DFT results

crystal & case & functional & remark & ω_max(Γ) [cm⁻¹] \\
\hline
Mo₂SeS₃ & ultrathin sheet & CHGNet 0.3.0 (machine-learned potential) & without LO-TO splitting & 402 \\